Relaxed structures from a DFT study of atomic F adsorbed on Si-terminated IrSi(011) (axes b < a < c) precovered with 5.1 Cl per nm²

They can include metastable forms and reference structures, such as a clean host or a free molecule. Learned potentials proposed many of the starting structures, and made any amorphous part.

A slab (Cl8FIr48Si48), relaxed in rev-vdW-DF2 with the first 48 atoms held:
105
Lattice="13.176 0 0 -5.5698 11.9409 0 0 0 22.5" pbc="T T F"
Si 6.923 2.416 6
Si -0.296 2.818 6
Si 2.237 5.401 6
Si 8.194 5.803 6
Si -2.449 8.386 6
Si 3.507 8.788 6
Si 6.04 11.371 6
Si -1.179 11.774 6
Ir 0.398 0.6 6.788
Ir 4.62 2.107 6.788
Ir 8.888 3.585 6.788
Ir -0.066 5.092 6.788
Ir 4.201 6.571 6.788
Ir 8.423 8.078 6.788
Ir -0.485 9.556 6.788
Ir 3.737 11.063 6.788
Ir 6.696 0.194 7.05
Ir 10.963 1.672 7.05
Ir 2.009 3.179 7.05
Ir 6.277 4.657 7.05
Ir -2.677 6.164 7.05
Ir 1.59 7.643 7.05
Ir 5.812 9.15 7.05
Ir -3.096 10.628 7.05
Si 2.703 0.961 7.837
Si 8.66 1.364 7.837
Si 11.193 3.947 7.837
Si 3.973 4.349 7.837
Si 6.506 6.932 7.837
Si -0.713 7.334 7.837
Si 1.82 9.917 7.837
Si 7.777 10.319 7.837
Si 12.434 0.724 8.916
Si 5.215 1.126 8.916
Si 7.747 3.709 8.916
Si 0.528 4.111 8.916
Si 3.061 6.694 8.916
Si 9.018 7.096 8.916
Si -1.625 9.68 8.916
Si 4.331 10.082 8.916
Ir 10.131 0.415 9.704
Ir 1.222 1.894 9.704
Ir 5.444 3.401 9.704
Ir 9.712 4.879 9.704
Ir 0.758 6.386 9.704
Ir 5.025 7.864 9.704
Ir -3.929 9.371 9.704
Ir 0.339 10.849 9.704
Ir 7.508 1.507 9.882
Ir -1.368 2.966 9.883
Ir 2.829 4.492 9.894
Ir 7.11 5.947 9.888
Ir -1.855 7.478 9.878
Ir 6.627 10.462 9.887
Ir -2.253 11.923 9.883
Ir 2.431 8.944 9.952
Si 3.491 2.277 10.731
Si 9.51 2.642 10.716
Si -1.177 5.252 10.7
Si 4.791 5.643 10.741
Si 7.298 8.25 10.714
Si 0.139 8.619 10.738
Si 2.61 11.252 10.724
Si -4.549 11.603 10.713
Si 0.158 2.117 11.925
Si 6.087 2.51 11.923
Si 8.601 5.08 11.915
Si 1.415 5.476 11.879
Si 3.97 8.082 11.894
Si -3.271 8.495 11.915
Si -0.74 11.076 11.923
Si 5.221 11.473 11.929
Ir -2.543 6.245 12.442
Ir 6.861 0.293 12.526
Ir 10.983 1.867 12.5
Ir 2.183 3.285 12.546
Ir 6.27 4.843 12.486
Ir 5.985 9.249 12.529
Ir -3.076 10.826 12.501
Ir 1.634 7.78 12.59
Ir 4.17 1.333 12.741
Ir 8.363 2.847 12.728
Ir -0.515 4.324 12.727
Ir 7.987 7.299 12.709
Ir -1.005 8.82 12.727
Ir 3.294 10.279 12.714
Ir 7.493 11.814 12.729
Ir 3.724 5.856 12.872
Si 9.084 0.628 13.589
Si 1.862 1.031 13.603
Si 4.411 3.61 13.635
Si 10.345 4.017 13.578
Si -0.428 6.594 13.6
Si 5.739 7.013 13.634
Si 8.205 9.593 13.585
Si 0.968 10.008 13.587
Cl 2.422 6.799 14.73
F -0.478 6.644 15.207
Cl 9.346 0.548 15.638
Cl 10.226 4.228 15.628
Cl 8.512 9.524 15.626
Cl 0.812 10.138 15.643
Cl 1.695 1.234 15.653
Cl 4.762 3.444 15.666
Cl 5.782 7.135 15.694

A slab (Cl8FIr48Si48), relaxed in rev-vdW-DF2 with the first 48 atoms held:
105
Lattice="13.176 0 0 -5.5698 11.9409 0 0 0 22.5" pbc="T T F"
Si 6.923 2.416 6
Si -0.296 2.818 6
Si 2.237 5.401 6
Si 8.194 5.803 6
Si -2.449 8.386 6
Si 3.507 8.788 6
Si 6.04 11.371 6
Si -1.179 11.774 6
Ir 0.398 0.6 6.788
Ir 4.62 2.107 6.788
Ir 8.888 3.585 6.788
Ir -0.066 5.092 6.788
Ir 4.201 6.571 6.788
Ir 8.423 8.078 6.788
Ir -0.485 9.556 6.788
Ir 3.737 11.063 6.788
Ir 6.696 0.194 7.05
Ir 10.963 1.672 7.05
Ir 2.009 3.179 7.05
Ir 6.277 4.657 7.05
Ir -2.677 6.164 7.05
Ir 1.59 7.643 7.05
Ir 5.812 9.15 7.05
Ir -3.096 10.628 7.05
Si 2.703 0.961 7.837
Si 8.66 1.364 7.837
Si 11.193 3.947 7.837
Si 3.973 4.349 7.837
Si 6.506 6.932 7.837
Si -0.713 7.334 7.837
Si 1.82 9.917 7.837
Si 7.777 10.319 7.837
Si 12.434 0.724 8.916
Si 5.215 1.126 8.916
Si 7.747 3.709 8.916
Si 0.528 4.111 8.916
Si 3.061 6.694 8.916
Si 9.018 7.096 8.916
Si -1.625 9.68 8.916
Si 4.331 10.082 8.916
Ir 10.131 0.415 9.704
Ir 1.222 1.894 9.704
Ir 5.444 3.401 9.704
Ir 9.712 4.879 9.704
Ir 0.758 6.386 9.704
Ir 5.025 7.864 9.704
Ir -3.929 9.371 9.704
Ir 0.339 10.849 9.704
Ir 7.513 1.508 9.882
Ir -1.372 2.972 9.88
Ir 2.827 4.489 9.884
Ir 7.122 5.956 9.896
Ir 2.437 8.932 9.878
Ir 6.627 10.451 9.883
Ir -2.252 11.921 9.882
Ir -1.855 7.473 9.953
Si 3.507 2.273 10.715
Si 9.5 2.646 10.709
Si -1.178 5.258 10.744
Si 4.835 5.616 10.732
Si 7.332 8.224 10.732
Si 0.16 8.615 10.716
Si 2.619 11.229 10.709
Si -4.543 11.597 10.701
Si 0.147 2.118 11.919
Si 6.096 2.526 11.928
Si 8.613 5.083 11.885
Si 1.421 5.493 11.922
Si 3.946 8.06 11.924
Si -3.286 8.496 11.89
Si -0.743 11.069 11.929
Si 5.203 11.431 11.914
Ir 10.977 1.825 12.446
Ir 6.861 0.29 12.492
Ir 2.179 3.271 12.507
Ir 6.3 4.851 12.548
Ir 1.608 7.826 12.51
Ir 5.978 9.217 12.478
Ir -3.086 10.818 12.504
Ir -2.574 6.258 12.611
Ir 4.175 1.328 12.729
Ir 8.382 2.85 12.745
Ir -0.513 4.311 12.736
Ir 3.691 5.826 12.741
Ir -1.009 8.816 12.706
Ir 3.282 10.263 12.714
Ir 7.476 11.81 12.694
Ir 7.972 7.337 12.857
Si 9.072 0.608 13.577
Si 1.86 1.023 13.584
Si 4.39 3.608 13.607
Si 10.402 3.891 13.616
Si -0.262 6.601 13.589
Si 5.652 7.011 13.634
Si 8.17 9.656 13.614
Si 0.972 9.983 13.584
Cl 9.386 6.64 14.735
F 8.277 9.692 15.218
Cl 9.312 0.49 15.624
Cl 1.666 1.186 15.633
Cl -0.037 6.544 15.641
Cl 0.781 10.185 15.631
Cl 4.634 3.542 15.658
Cl 10.612 3.784 15.671
Cl 5.382 7.275 15.667

A slab (Cl8FIr48Si48), relaxed in rev-vdW-DF2 with the first 48 atoms held:
105
Lattice="13.176 0 0 -5.5698 11.9409 0 0 0 22.5" pbc="T T F"
Si 6.923 2.416 6
Si -0.296 2.818 6
Si 2.237 5.401 6
Si 8.194 5.803 6
Si -2.449 8.386 6
Si 3.507 8.788 6
Si 6.04 11.371 6
Si -1.179 11.774 6
Ir 0.398 0.6 6.788
Ir 4.62 2.107 6.788
Ir 8.888 3.585 6.788
Ir -0.066 5.092 6.788
Ir 4.201 6.571 6.788
Ir 8.423 8.078 6.788
Ir -0.485 9.556 6.788
Ir 3.737 11.063 6.788
Ir 6.696 0.194 7.05
Ir 10.963 1.672 7.05
Ir 2.009 3.179 7.05
Ir 6.277 4.657 7.05
Ir -2.677 6.164 7.05
Ir 1.59 7.643 7.05
Ir 5.812 9.15 7.05
Ir -3.096 10.628 7.05
Si 2.703 0.961 7.837
Si 8.66 1.364 7.837
Si 11.193 3.947 7.837
Si 3.973 4.349 7.837
Si 6.506 6.932 7.837
Si -0.713 7.334 7.837
Si 1.82 9.917 7.837
Si 7.777 10.319 7.837
Si 12.434 0.724 8.916
Si 5.215 1.126 8.916
Si 7.747 3.709 8.916
Si 0.528 4.111 8.916
Si 3.061 6.694 8.916
Si 9.018 7.096 8.916
Si -1.625 9.68 8.916
Si 4.331 10.082 8.916
Ir 10.131 0.415 9.704
Ir 1.222 1.894 9.704
Ir 5.444 3.401 9.704
Ir 9.712 4.879 9.704
Ir 0.758 6.386 9.704
Ir 5.025 7.864 9.704
Ir -3.929 9.371 9.704
Ir 0.339 10.849 9.704
Ir 7.516 1.508 9.895
Ir -1.379 2.962 9.888
Ir 2.831 4.492 9.877
Ir -1.862 7.476 9.887
Ir 2.433 8.937 9.882
Ir 6.623 10.462 9.88
Ir -2.251 11.922 9.881
Ir 7.115 5.956 9.954
Si 3.511 2.266 10.698
Si 9.479 2.659 10.74
Si -1.191 5.264 10.711
Si 4.822 5.633 10.746
Si 7.298 8.264 10.722
Si 0.137 8.618 10.713
Si 2.606 11.233 10.73
Si -4.549 11.599 10.708
Si 0.108 2.091 11.916
Si 6.1 2.495 11.882
Si 8.652 5.097 11.893
Si 1.419 5.508 11.914
Si 3.944 8.089 11.922
Si -3.268 8.485 11.93
Si -0.726 11.072 11.926
Si 5.198 11.464 11.922
Ir 2.139 3.255 12.432
Ir 6.867 0.3 12.544
Ir 10.954 1.856 12.485
Ir -2.506 6.261 12.526
Ir 1.61 7.84 12.502
Ir 5.976 9.248 12.518
Ir -3.077 10.823 12.489
Ir 6.319 4.795 12.606
Ir 4.171 1.34 12.729
Ir -0.502 4.313 12.705
Ir 3.684 5.836 12.74
Ir 7.98 7.297 12.716
Ir -0.997 8.826 12.728
Ir 3.284 10.287 12.74
Ir 7.475 11.798 12.717
Ir 8.408 2.869 12.87
Si 9.094 0.624 13.635
Si 1.855 1.018 13.57
Si 4.244 3.603 13.615
Si 10.427 4.026 13.631
Si -0.284 6.605 13.585
Si 5.657 7.03 13.592
Si 8.2 9.588 13.587
Si 0.978 9.986 13.604
Cl 7.135 3.825 14.734
F 1.761 1.159 15.17
Cl 0.028 6.535 15.625
Cl 5.513 7.198 15.646
Cl 8.463 9.552 15.636
Cl 9.44 0.461 15.667
Cl 4.013 3.699 15.67
Cl 10.475 4.146 15.691
Cl 0.81 10.189 15.653

A slab (Cl8FIr48Si48), relaxed in rev-vdW-DF2 with the first 48 atoms held:
105
Lattice="13.176 0 0 -5.5698 11.9409 0 0 0 22.5" pbc="T T F"
Si 6.923 2.416 6
Si -0.296 2.818 6
Si 2.237 5.401 6
Si 8.194 5.803 6
Si -2.449 8.386 6
Si 3.507 8.788 6
Si 6.04 11.371 6
Si -1.179 11.774 6
Ir 0.398 0.6 6.788
Ir 4.62 2.107 6.788
Ir 8.888 3.585 6.788
Ir -0.066 5.092 6.788
Ir 4.201 6.571 6.788
Ir 8.423 8.078 6.788
Ir -0.485 9.556 6.788
Ir 3.737 11.063 6.788
Ir 6.696 0.194 7.05
Ir 10.963 1.672 7.05
Ir 2.009 3.179 7.05
Ir 6.277 4.657 7.05
Ir -2.677 6.164 7.05
Ir 1.59 7.643 7.05
Ir 5.812 9.15 7.05
Ir -3.096 10.628 7.05
Si 2.703 0.961 7.837
Si 8.66 1.364 7.837
Si 11.193 3.947 7.837
Si 3.973 4.349 7.837
Si 6.506 6.932 7.837
Si -0.713 7.334 7.837
Si 1.82 9.917 7.837
Si 7.777 10.319 7.837
Si 12.434 0.724 8.916
Si 5.215 1.126 8.916
Si 7.747 3.709 8.916
Si 0.528 4.111 8.916
Si 3.061 6.694 8.916
Si 9.018 7.096 8.916
Si -1.625 9.68 8.916
Si 4.331 10.082 8.916
Ir 10.131 0.415 9.704
Ir 1.222 1.894 9.704
Ir 5.444 3.401 9.704
Ir 9.712 4.879 9.704
Ir 0.758 6.386 9.704
Ir 5.025 7.864 9.704
Ir -3.929 9.371 9.704
Ir 0.339 10.849 9.704
Ir -1.367 2.961 9.88
Ir 2.825 4.481 9.884
Ir 7.12 5.95 9.888
Ir -1.86 7.479 9.883
Ir 2.432 8.942 9.88
Ir 6.629 10.46 9.883
Ir -2.251 11.925 9.893
Ir 7.518 1.504 9.953
Si 3.531 2.252 10.731
Si 9.532 2.645 10.72
Si -1.184 5.258 10.71
Si 4.832 5.624 10.713
Si 7.311 8.244 10.714
Si 0.128 8.616 10.709
Si 2.624 11.23 10.743
Si -4.54 11.59 10.726
Si 0.139 2.093 11.926
Si 6.086 2.535 11.893
Si 8.626 5.104 11.929
Si 1.404 5.461 11.913
Si 3.95 8.092 11.914
Si -3.274 8.498 11.927
Si -0.759 11.057 11.881
Si 5.22 11.47 11.92
Ir 1.606 7.796 12.446
Ir 10.979 1.861 12.516
Ir 2.174 3.244 12.472
Ir 6.287 4.854 12.53
Ir -2.512 6.263 12.493
Ir 5.983 9.25 12.501
Ir -3.073 10.827 12.538
Ir 6.801 0.291 12.603
Ir 8.362 2.852 12.709
Ir -0.521 4.297 12.717
Ir 3.675 5.847 12.705
Ir 7.979 7.307 12.732
Ir -0.988 8.825 12.746
Ir 3.291 10.284 12.735
Ir 7.492 11.801 12.736
Ir 4.17 1.367 12.86
Si 9.105 0.635 13.589
Si 1.852 1.036 13.63
Si 4.354 3.686 13.628
Si 10.343 4.019 13.585
Si -0.299 6.582 13.577
Si 5.663 7.012 13.585
Si 8.196 9.588 13.604
Si 1.033 9.861 13.617
Cl 5.572 0.63 14.728
F 1.682 1.195 15.222
Cl 9.326 0.58 15.642
Cl 10.145 4.226 15.631
Cl -0.059 6.463 15.624
Cl 5.469 7.261 15.627
Cl 4.408 3.773 15.69
Cl 8.445 9.563 15.655
Cl 1.266 9.74 15.67
